Simulation summary

Compound  Case  Theory  Remark  Nuclear quadrupole coupling constant C_Q of ⁶⁷Zn [MHz]  ηQ
InGaZnO4 in the amorphous state  Zn atom (bonded to 4 O; 3.67 Å from the defect) at an O vacancy holding one H (charge +1; as H on metal; the missing O was bonded to 2 In and 2 Zn; nearest metals Zn at 1.9 Å, In at 2.0 Å, In at 2.4 Å, Zn at 2.5 Å and Zn at 3.8 Å)  DFT (r2SCAN)  such values missed their lab check; a learned potential made the glass  30.5  0.23